Calculated properties

When TaTiSi [I4/mmm] is calculated with HISS, the volume is 15 Å³/atom.